{"formula": "H-terminated Ge(110) except at the reaction site", "case": "reaction PCl3(g) → PCl2* + Cl* (dissociative adsorption) at two bonded surface atoms (bare Ge and bare Ge), 1.36 nm² cell", "xc": "transition-state theory on RPBE//r²SCAN+rVV10", "remark": "r2SCAN+rVV10 missed its lab check on barriers; a lower path may exist", "log10 of the reaction rate per free site in s⁻¹ from the gas at 1 Torr and 300 °C": -5.4, "log10 of the reaction rate per free site in s⁻¹ from the gas at 1 Torr and 400 °C": -4.4, "log10 of the reaction rate per free site in s⁻¹ from the gas at 1 Torr and 500 °C": -3.6}
{"formula": "(101) surface of α-cristobalite SiO2 with 4.9 Q³ silanols per nm²", "case": "reaction O-Pd(acac)* + HCOOH → O-Pd(O2CH)* + Hacac (co-reactant's ligand exchange; following O-H* + Pd(acac)2 → O-Pd(acac)* + Hacac; the grafted Pd is bonded to one O and one OH of the surface), 1.63 nm² cell", "xc": "transition-state theory on rev-vdW-DF2//r²SCAN+rVV10", "remark": "r2SCAN+rVV10 missed its lab check on barriers; the products lie above the transition state", "log10 of the reaction rate per free site (s⁻¹) from the gas phase at 1 Torr and 100 °C": -4.6, "log10 of the reaction rate per free site (s⁻¹) from the gas phase at 1 Torr and 200 °C": -3.4, "log10 of the reaction rate per free site (s⁻¹) from the gas phase at 1 Torr and 300 °C": -2.6, "log10 of the reaction rate per free site (s⁻¹) from the gas phase at 1 Torr and 400 °C": -2.1, "log10 surface reaction rate constant (s⁻¹, from the adsorbed state, 100 °C)": -3.3, "log10 surface reaction rate constant (s⁻¹, from the adsorbed state, 200 °C)": 0.1}
{"formula": "diamond(111) with a full monolayer of F on the top C atoms, one each", "case": "etch step (*C)3CF + F(g) → (*C)2CF2 + *C• (F• breaking the C-C back bond), 0.88 nm² cell", "xc": "transition-state theory on rev-vdW-DF2//r²SCAN+rVV10", "remark": "r2SCAN+rVV10 missed its lab check on barriers; semilocal DFT tends to lower or remove radicals' barriers", "log10 of the reaction rate per free site (s⁻¹) from the gas at 1 Torr and 25 °C": -80.8, "log10 of the reaction rate per free site (s⁻¹) from the gas at 1 Torr and 250 °C": -44.5, "log10 of the reaction rate per free site (s⁻¹) from the gas at 1 Torr and 600 °C": -25.1, "log10 k_ads→TS (s⁻¹) at 25 °C, adsorbed state as reactant": -75.6, "log10 k_ads→TS (s⁻¹) at 250 °C, adsorbed state as reactant": -38.2}
{"formula": "clean NiO(100)", "case": "etch step NF3(g) → F (on 1 Ni) + NF2 (on 1 Ni) (NF3 breaking its N-F bond), 1.38 nm² cell", "xc": "transition-state theory on RPBE//r²SCAN+rVV10", "remark": "not checked against measurements; a spin crossing wasn't calculated; no Hubbard U", "log10 of the reaction rate per free site (s⁻¹) from the gas at 1 Torr and 25 °C": -5.9, "log10 of the reaction rate per free site (s⁻¹) from the gas at 1 Torr and 250 °C": -2.5, "log10 of the reaction rate per free site (s⁻¹) from the gas at 1 Torr and 600 °C": -0.5}
{"formula": "clean GaP(110)", "case": "etch step CH2F2(g) → CH2F (on 1 P) + F (on 1 Ga) (CH2F2 breaking its C-F bond), 1.25 nm² cell", "xc": "transition-state theory on ωB97M-V//r²SCAN+rVV10", "remark": "not checked against measurements", "log10 of the reaction rate per free site (s⁻¹) from the gas at 1 Torr and 25 °C": -10.6, "log10 of the reaction rate per free site (s⁻¹) from the gas at 1 Torr and 250 °C": -5.4, "log10 of the reaction rate per free site (s⁻¹) from the gas at 1 Torr and 600 °C": -2.4, "log10 k_ads→TS (s⁻¹) at 25 °C, adsorbed state as reactant": -6.4, "log10 k_ads→TS (s⁻¹) at 250 °C, adsorbed state as reactant": 1.4, "log10 k_ads→TS (s⁻¹) at 600 °C, adsorbed state as reactant": 5.5}
{"formula": "hydroxylated wurtzite ZnO(0001) with 5.6 bridging OH/nm²", "case": "reaction O-SnI3* + H2O → O-SnI2(OH)* + HI (co-reactant's ligand exchange; following O-H* + SnI4 → O-SnI3* + HI; the grafted Sn is bonded to two O of the surface; one surface proton has also moved), 1.08 nm² cell", "xc": "transition-state theory on HSE06-D3(BJ)//r²SCAN+rVV10", "remark": "r2SCAN+rVV10 missed its lab check on barriers; other bonds change too; the barrier may be largely the molecule's release from another site; the polar slab has an unscreened field; the saddle may be that of another motion", "log10 of the reaction rate per free site in s⁻¹ from the gas at 1 Torr and 300 °C": -12.1, "log10 of the reaction rate per free site in s⁻¹ from the gas at 1 Torr and 400 °C": -9.9, "log10 k_ads→TS (k in s⁻¹) at 100 °C": -24.9, "log10 k_ads→TS (k in s⁻¹) at 200 °C": -16.8, "log10 k_ads→TS (k in s⁻¹) at 300 °C": -11.5, "log10 k_ads→TS (k in s⁻¹) at 400 °C": -7.7}
{"formula": "AlN(10-10), with one NH2 on each top Al and one H on each top N", "case": "reaction N-AlMe2* + NH2 → N-AlMe(NH2)* + Me (ligand's substitution by a radical; following N-H* + AlMe3 → N-AlMe2* + CH4; the grafted Al is bonded to one N and one NH2 of the surface), 0.93 nm² cell", "xc": "transition-state theory on ωB97M-V//r²SCAN+rVV10", "remark": "not checked against measurements", "log10 of the reaction rate per free site in s⁻¹ from the gas at 1 Torr and 100 °C": -9.0, "log10 of the reaction rate per free site in s⁻¹ from the gas at 1 Torr and 200 °C": -6.5, "log10 of the reaction rate per free site in s⁻¹ from the gas at 1 Torr and 300 °C": -4.9, "log10 of the reaction rate per free site in s⁻¹ from the gas at 1 Torr and 400 °C": -3.7, "log10 k_ads→TS (k in s⁻¹) at 100 °C": -2.7, "log10 k_ads→TS (k in s⁻¹) at 200 °C": 0.5}
{"formula": "amorphous Si3N4 with 4.3 NH2 and 4.3 NH per nm²", "case": "etch step (*N)3SiF + HCl(g) → (*N)2SiClF + *NH (HCl breaking the Si-N back bond), at the Si that starts bonded to F at 1.61, N at 1.74, N at 1.74 and N at 1.75 Å, whose 1.74 Å bond breaks, 1.16 nm² cell", "xc": "transition-state theory on HSE06-D3(BJ)//r²SCAN+rVV10 with a ωB97M-V cluster correction", "remark": "r2SCAN+rVV10 missed its lab check on barriers; a higher saddle may lie on the way; its edge-sharing tetrahedra may be unusually reactive; one patch of a glass that a learned potential made; one site of one small amorphous model; the saddle covers only a later part of the step; the surface is metastable, as it has a lower form", "log10 of the reaction rate per free site in s⁻¹ from the gas phase at 1 Torr and 250 °C": -11.7, "log10 of the reaction rate per free site in s⁻¹ from the gas phase at 1 Torr and 600 °C": -6.1}